Calculated properties

In(101) (I4/mmm) on a Lu(10-10) (P63/mmc) substrate was studied in r2SCAN+rVV10, where its ideal work of separation equals 2.29 J/m², its smallest cross-interface atomic separation equals 3.11 Å and its ΔΦ (In relative to Lu) equals 0.322 eV.
Within r2SCAN+rVV10 with HSE06 band edges, BeS(110) (F-43m) with an AuSn(0001) (P63/mmc) overlayer (remark: this method failed a lab check: a barrier's change between two metals on one substrate) is found to have a barrier height Φ_Bn of 1.82 eV and a barrier height Φ_Bp of 2.26 eV.